Simulation summary

According to DFT-HSE06, interstitial carbon near the 4H-SiC(11̄00)/SiO₂ interface (3.9 Å into the 4H-SiC from interface 1, bonded to 1 C + 2 Si at charge +2, bonded to 1 C + 3 Si at charge -2) (remark: one site in one model; this method missed its lab check) has a (-1/-2) charge transition level above the VBM of 4H-SiC of 2.89 eV, a -1/-2 ionization level below the CBM of 4H-SiC of 0.25 eV, a (-1/-2) charge transition level above the a-SiO₂ VBM of 5.04 eV and an energy from the -1/-2 transition level up to the amorphous SiO₂ CBM of 2.43 eV.